WC run on TiMo2Al (F-43m) finished: density of electronic states g(E) within roughly 0.2 eV on either side of the Fermi level = 1.086 states/eV per atom, avg. Fermi velocity v_F = 2.426 10⁵ m/s
mBEEF run on Pd3Pt4Ru (I4/mmm, no. 139) finished: density of electronic states g(E) within roughly 0.2 eV on either side of the Fermi level = 1.485 states/eV per atom
GAM run on Zr2Hf2CN(100) surface (Cmmm, no. 65), 7.5 Å thick film finished: density of electronic states g(E) within roughly 0.2 eV on either side of the Fermi level = 0.837 states/eV per atom
MS1 run on Rh2NdGe2 (I4/mmm, no. 139) finished: density of electronic states g(E) within roughly 0.2 eV on either side of the Fermi level = 0.537 states/eV per atom, spin polarization P close to the Fermi level = 29.99 %, maximum local spin moment = 2.723 Bohr magnetons [lab value: ordered moment = 3.02 μB (for Nd)]
DFT (PBEsol) run on In2CuNiPd(11-20) surface (P3m1, no. 156), 8.6 Å thick film (remark: doubtful) finished: density of electronic states g(E) within roughly 0.2 eV on either side of the Fermi level = 0.572 states/eV per atom
DFT (LDA) run on In4ScY2La (R-3m, no. 166) finished: density of electronic states g(E) within roughly 0.2 eV on either side of the Fermi level = 0.655 states/eV per atom
DFT (PBEsol) run on NbTa2SiC4(11-20) surface (P3m1, no. 156), 6.6 Å thick film finished: density of electronic states g(E) within roughly 0.2 eV on either side of the Fermi level = 0.409 states/eV per atom
DFT (LDA) run on BiCs2F6(10-10) surface (P-3m1, no. 164), 16.8 Å thick film (remark: doubtful: the average over energy may be far from the value at the Fermi level itself, and can even change the other way) finished: density of electronic states g(E) within roughly 0.2 eV on either side of the Fermi level = 0.560 states/eV per atom
r²SCAN+rVV10 run on NiCaCN(100) surface (P4/nmm, no. 129), 10.3 Å thick film finished: density of electronic states g(E) within roughly 0.2 eV on either side of the Fermi level = 0.418 states/eV per atom
DFT (PBEsol) run on ZnPt2Sc (P63/mmc, no. 194) finished: density of electronic states g(E) within roughly 0.2 eV on either side of the Fermi level = 0.412 states/eV per atom, G_Hill = 47.58 GPa, Hill-averaged Young's modulus = 130.0 GPa, single-crystal elastic constant C11 = 234.9 GPa, single-crystal elastic constant C12 = 130.4 GPa, single-crystal elastic constant C13 = 120.7 GPa
DFT (LDA) run on Co2CaP2(100) surface (P4/nmm, no. 129), 11.5 Å thick film finished: density of electronic states g(E) within roughly 0.2 eV on either side of the Fermi level = 0.632 states/eV per atom
SOGGA run on Bi2NiO6(001) surface (P42/mnm, no. 136), 14.7 Å thick film finished: density of electronic states g(E) within roughly 0.2 eV on either side of the Fermi level = 0.430 states/eV per atom, spin polarization P close to the Fermi level = -13.91 %, maximum local spin moment = 0.711 Bohr magnetons